First-principles data

Calculations on hexafluorobutadiene adsorbed on bare monoclinic HfO2(-111) (not dissociated, surface concentration 0.76E14 cm-2) with r2SCAN+rVV10 (remark: at best metastable, as a reacted form is lower in r2SCAN+rVV10) yield a shortest bond from adsorbate F to surface Hf of 2.40 Å, a shortest bond from adsorbate C to surface Hf of 2.39 Å, a shortest bond from adsorbate C to surface O of 1.34 Å, a largest change in C-C bond length on adsorption of 0.184 Å and a largest change in C-F bond length on adsorption of 0.149 Å. Calculations on the gas-phase reaction TaCl2(OiPr)3 → TaCl(OiPr)3 + Cl with PBE0-D3(BJ) yield a bond dissociation enthalpy at 298 K of 435.9 kJ/mol and a reaction entropy at 298 K and 1 bar of 147 J/(mol K). With one-shot HSE06 on r2SCAN+rVV10 orbitals and geometries, we obtain for a free-standing (110) film of 5 cation layers cut from zinc blende (F-43m) ZnO (indices defined for lattice constants 4.5, 4.5, 4.5 Å, nothing adsorbed) (remark: not checked against measurements; the k-mesh can miss a band edge) an ionisation energy (mean of both faces) of 7.15 eV, an electron affinity (mean of both faces) of 4.25 eV and a theoretical band gap (counting any surface states) of 2.89 eV. Calculations on the reaction Si-H* + Si2H6 → Si-SiH2(SiH3)* + H2 on Si0.5Ge0.5(100)-(2×1), with one H on each dimer atom (1.22 nm² cell) with ωB97M-V//r2SCAN+rVV10 (remark: not checked against measurements; one random arrangement of the alloy; other bonds change too) yield a reaction energy (from the separated reactants to the adsorbed products) of -0.31 eV, a reaction energy (from the separated reactants to the separated products) of -0.29 eV and a desorption energy of the gaseous product of 0.02 eV. With HSE06-D3//r2SCAN+rVV10, we obtain for W(NtBu)2(NMe2)2 adsorbed on bare Ge(100), with buckled dimers (p(2×2)) (not dissociated, surface concentration 0.39E14 cm-2) (remark: the same calculation in r2SCAN+rVV10 missed its lab check) an adsorption energy (negative if bound) of -2.51 eV. With r2SCAN+rVV10, we obtain for one Cl atom on free-standing pristine hexagonal bilayer SiO2 (where it lands) (remark: within the noise) a harmonic wavenumber of the guest with the sheet held still (highest mode) of 67 cm-1, a harmonic wavenumber of the guest with the sheet held still (2nd highest mode) of 49 cm-1 and a harmonic wavenumber of the guest with the sheet held still (3rd highest mode, negative if imaginary) of -38 cm-1. Calculations on a Zn atom (bonded to 5 O; 3.88 Å from the defect) at an O vacancy (charge 0; the missing O was bonded to 1 In, 1 Ga and 2 Zn; nearest metals Ga at 1.5 Å, Zn at 1.8 Å, In at 2.3 Å, Zn at 2.6 Å and Ga at 3.4 Å) in InGaZnO$_4$ quenched into the amorphous state at 270 K ps⁻¹ with HSE06 on r2SCAN geometries (remark: such values missed their lab check; a learned potential made the glass; the structure isn't a minimum in HSE06; includes a lasting rearrangement of the glass) yield a quadrupole coupling C_Q of ⁶⁷Zn of 18.1 MHz. With ωB97M-V/SMD//B3LYP-D4 with 12 explicit outer waters, we obtain for aqueous [AlF2(H2O)4]⁺ (octahedral, singlet) a total intrinsic atomic orbital charge on the outer waters of 0.43 e.